DFT results

At the r2SCAN+rVV10 level, MnSbSe2 (P21/m) shows a largest spin moment within a sphere of 3.79 μB.